Computed values

formula  method  remark  result
perovskite YScO$_{3}$(100)/cubic SrTiO$_{3}$(110) junction  r²SCAN+rVV10 with HSE06 band edges  -  valence band offset of YScO$_{3}$ with respect to SrTiO$_{3}$ -0.236 eV; conduction band offset of YScO$_{3}$ with respect to SrTiO$_{3}$ 2.73 eV
SiC(110) [F$\bar{4}$3m]/tetragonal Ca$_{4}$As$_{2}$O(001) junction, fit 2  r²SCAN+rVV10 with HSE06 band edges  -  valence band offset of SiC with respect to Ca$_{4}$As$_{2}$O -1.27 eV; conduction band offset of SiC with respect to Ca$_{4}$As$_{2}$O -0.907 eV
I-42d AgInSe2(101) on P42/mnm TiO2(110)  r²SCAN+rVV10 with HSE06 band edges  -  valence band offset of AgInSe$_{2}$ with respect to TiO$_{2}$ 2.51 eV; conduction band offset of AgInSe$_{2}$ with respect to TiO$_{2}$ 0.0131 eV
R-3 ZnGeO3(0001) on P63/mmc WSe2(0001)  r²SCAN+rVV10 with HSE06 band edges  -  valence band offset of ZnGeO$_{3}$ with respect to WSe$_{2}$ -2.29 eV; conduction band offset of ZnGeO$_{3}$ with respect to WSe$_{2}$ 0.754 eV
trigonal HfSe$_{2}$(0001)/hexagonal CdS(11$\bar{2}$0) junction  r²SCAN+rVV10 with HSE06 band edges  -  valence band offset of HfSe$_{2}$ with respect to CdS 0.554 eV; conduction band offset of HfSe$_{2}$ with respect to CdS -0.638 eV
cubic SrO(100)/hexagonal BN(0001) junction  r²SCAN+rVV10 with HSE06 band edges  -  valence band offset of SrO with respect to BN 2.17 eV; conduction band offset of SrO with respect to BN 1.42 eV
trigonal CdAs$_{2}$O$_{6}$(10$\bar{1}$0)/orthorhombic Mg$_{2}$SiO$_{4}$(010) junction, fit 2  r²SCAN+rVV10 with HSE06 band edges  -  valence band offset of CdAs$_{2}$O$_{6}$ with respect to Mg$_{2}$SiO$_{4}$ 0.301 eV; conduction band offset of CdAs$_{2}$O$_{6}$ with respect to Mg$_{2}$SiO$_{4}$ -2.26 eV
cubic ZnAl$_{2}$O$_{4}$(110)/trigonal Si$_{3}$N$_{4}$(10$\bar{1}$0) junction  r²SCAN+rVV10 with HSE06 band edges  -  valence band offset of ZnAl$_{2}$O$_{4}$ with respect to Si$_{3}$N$_{4}$ -0.938 eV; conduction band offset of ZnAl$_{2}$O$_{4}$ with respect to Si$_{3}$N$_{4}$ -1.04 eV
R-3 YI3(0001) on Pmn21 Cu2CdSiS4(010)  r²SCAN+rVV10 with HSE06 band edges  -  valence band offset of YI$_{3}$ with respect to Cu$_{2}$CdSiS$_{4}$ -0.792 eV; conduction band offset of YI$_{3}$ with respect to Cu$_{2}$CdSiS$_{4}$ 0.231 eV
tetragonal La$_{2}$O$_{2}$Te(102)/cubic GaAs(100) junction, fit 4  r²SCAN+rVV10 with HSE06 band edges  -  valence band offset of La$_{2}$O$_{2}$Te with respect to GaAs -0.603 eV; conduction band offset of La$_{2}$O$_{2}$Te with respect to GaAs 0.708 eV
half-Heusler NdPdBi(110)/cubic ZnS(110) junction  r²SCAN+rVV10 with HSE06 band edges  4f levels left out  valence band offset of NdPdBi with respect to ZnS 2.31 eV; conduction band offset of NdPdBi with respect to ZnS -0.883 eV
P21/m ZrSe3(001) on C2/c BiVO4(010)  r²SCAN+rVV10 with HSE06 band edges  -  valence band offset of ZrSe$_{3}$ with respect to BiVO$_{4}$ 1.89 eV; conduction band offset of ZrSe$_{3}$ with respect to BiVO$_{4}$ -0.302 eV
F-43m HfPdSn(110) on Pnnm PtO2(010)  r²SCAN+rVV10 with HSE06 band edges  -  valence band offset of HfPdSn with respect to PtO$_{2}$ 1.05 eV; conduction band offset of HfPdSn with respect to PtO$_{2}$ -0.479 eV
orthorhombic TlF(100)/α-SnWO$_{4}$(010) junction  r²SCAN+rVV10 with HSE06 band edges  -  valence band offset of TlF with respect to SnWO$_{4}$ -0.839 eV; conduction band offset of TlF with respect to SnWO$_{4}$ 0.878 eV
trigonal BaZnO$_{2}$(01$\bar{1}$2)/hexagonal InN(11$\bar{2}$0) junction  r²SCAN+rVV10 with HSE06 band edges  -  valence band offset of BaZnO$_{2}$ with respect to InN -0.549 eV; conduction band offset of BaZnO$_{2}$ with respect to InN 2.75 eV
tetragonal Ga$_{2}$AsP(100) [zincblende (110)]/β-ZrMo$_{2}$O$_{8}$(001) junction  r²SCAN+rVV10 with HSE06 band edges  -  valence band offset of Ga$_{2}$AsP with respect to ZrMo$_{2}$O$_{8}$ 3.75 eV; conduction band offset of Ga$_{2}$AsP with respect to ZrMo$_{2}$O$_{8}$ 1.18 eV
rhombohedral Sb$_{2}$TeSe$_{2}$(0001)/cubic Ge(111) junction  r²SCAN+rVV10 with HSE06 band edges  -  valence band offset of Sb$_{2}$TeSe$_{2}$ with respect to Ge -0.336 eV; conduction band offset of Sb$_{2}$TeSe$_{2}$ with respect to Ge -0.504 eV
rhombohedral MgCO$_{3}$(10$\bar{1}$4)/α-Cr$_{2}$O$_{3}$(10$\bar{1}$1) junction  r²SCAN+rVV10 with HSE06 band edges  -  valence band offset of MgCO$_{3}$ with respect to Cr$_{2}$O$_{3}$ -1.92 eV; conduction band offset of MgCO$_{3}$ with respect to Cr$_{2}$O$_{3}$ 0.691 eV
tetragonal CdZnTe$_{2}$(100) [zincblende (110)]/monoclinic SrBi$_{2}$O$_{4}$(100) junction, fit 2  r²SCAN+rVV10 with HSE06 band edges  -  valence band offset of CdZnTe$_{2}$ with respect to SrBi$_{2}$O$_{4}$ 1.20 eV; conduction band offset of CdZnTe$_{2}$ with respect to SrBi$_{2}$O$_{4}$ -0.809 eV
trigonal La$_{2}$O$_{2}$Se(01$\bar{1}$1)/tetragonal CuGaS$_{2}$(101) junction  r²SCAN+rVV10 with HSE06 band edges  -  valence band offset of La$_{2}$O$_{2}$Se with respect to CuGaS$_{2}$ -0.0167 eV; conduction band offset of La$_{2}$O$_{2}$Se with respect to CuGaS$_{2}$ 1.06 eV
P-3m1 Ag2BaS2(0001) on R-3m Bi2Te2Se(0001)  r²SCAN+rVV10 with HSE06 band edges  -  valence band offset of Ag$_{2}$BaS$_{2}$ with respect to Bi$_{2}$Te$_{2}$Se 0.301 eV; conduction band offset of Ag$_{2}$BaS$_{2}$ with respect to Bi$_{2}$Te$_{2}$Se 1.99 eV
Cmc21 ZrGeTe4(010) on I41/amd TiO2(112)  r²SCAN+rVV10 with HSE06 band edges  -  valence band offset of ZrGeTe$_{4}$ with respect to TiO$_{2}$ 3.26 eV; conduction band offset of ZrGeTe$_{4}$ with respect to TiO$_{2}$ 0.304 eV
orthorhombic Au$_{2}$O$_{3}$(010)/trigonal SiO$_{2}$(10$\bar{1}$0) junction  r²SCAN+rVV10 with HSE06 band edges  -  valence band offset of Au$_{2}$O$_{3}$ with respect to SiO$_{2}$ 0.980 eV; conduction band offset of Au$_{2}$O$_{3}$ with respect to SiO$_{2}$ -4.38 eV
P63mc MgTe(10-10) on Aea2 Si2CN4(100)  r²SCAN+rVV10 with HSE06 band edges  -  valence band offset of MgTe with respect to Si$_{2}$CN$_{4}$ 2.83 eV; conduction band offset of MgTe with respect to Si$_{2}$CN$_{4}$ 0.172 eV